Simulation summary

Crystal & System & Functional & Remark & E(0/-1) − E_V in terms of the 4H-SiC valence band edge [eV] \\
\hline
near-interface C dangling bond with three Si back-bonds at SiO₂ on both polar faces of 4H-SiC, in model 3 & 0.9 Å into the 4H-SiC from interface 2, the C face, (000-1), of 4H-SiC against SiO2 & TASK & one site in one model; the same calculation in HSE06 failed its lab check & 1.36 \\